formula & space group & case & theory & result \\
\hline
Cs2KMo3F12 & R-3m & - & r2SCAN+U & effective valence band density of states (300 K) 4.3e+20 per cm³; energy separation to the next valence band of the same spin 0.23 eV; separation of the valence-band edges of the two spin channels 0.30 eV \\
La$_{2}$PdPt$_{3}$Zn$_{4}$ & P-4m2 & - & r2SCAN & formation enthalpy -0.8 eV per atom \\
Ca$_{3}$Ni$_{2}$Al$_{2}$ & Pbcm & - & r2SCAN & D(E$_{F}$) 0.60 per eV per atom \\
LaRh2Ir & R-3m & - & r2SCAN & 5d orbital population per Ir atom (occupied states) 7.9; occupied Ir 5d band centre relative to E$_{F}$ -2.63 eV \\
Sc4Ni3Ru & P4/mmm & 99Ru Mössbauer spectrum & r2SCAN & Ru Mössbauer isomer shift with respect to ruthenium metal -0.03 mm/s; signed quadrupole coupling constant (QCC) of Ru 0.38 mm/s; electric field gradient V$_{zz}$ at Ru 4.93 ×10²¹ V/m²; η of the EFG at Ru 0.00 \\
MgPt$_{3}$B & R-3m & - & r2SCAN & elastic shear modulus 63.0 GPa; Young's modulus 168 GPa; Poisson coefficient 0.33; mass density 14.1 g/cm3; incompressibility K 161 GPa; universal anisotropy index A^U 0.88 \\
La4P3F & Cmmm & - & r2SCAN+rVV10 & ⟨q$_{Bader}$⟩(La) 1.59 e; ⟨q$_{Bader}$⟩(P) -1.82 e; ⟨q$_{Bader}$⟩(F) -0.90 e \\
Cs3Ac(PO4)2 & P21/m & - & r2SCAN & mean Bader atomic volume of cesium 31.6 Å3; mean Bader atomic volume of actinium 21.9 Å3; mean Bader atomic volume of phosphorus 2.8 Å3; mean Bader atomic volume of oxygen 16.0 Å3 \\
RbMg$_{2}$Cd$_{2}$As$_{3}$ & R-3m & - & r2SCAN+rVV10 & 4p orbital population per Rb atom (occupied states) 6.0; occupied Rb 4p band center relative to the valence band maximum -11.71 eV; 4d orbital population per Cd atom (occupied states) 10; occupied Cd 4d band center relative to the valence band maximum -8.75 eV; 4s orbital population per As atom (occupied states) 1.8; occupied As 4s band center relative to the valence band maximum -10.72 eV \\
Ba$_{8}$Mg$_{2}$In & C2/m & - & r2SCAN & Mg magnetic moment 0.10 μ_B; In magnetic moment -0.20 μ_B \\
Ca$_{7}$Sb$_{3}$N$_{2}$ & I4/mmm & - & r2SCAN+rVV10 & volume 24 Å^3/atom \\
ordered CdTe$_{0.5}$S$_{0.5}$ & P3m1 & - & HSE06 & computed smallest valence-to-conduction band separation at the same k-point 0.89 eV; computed E$_{g}$ (with SOC) 0.60 eV; computed lowest direct energy gap with spin–orbit effects 0.60 eV \\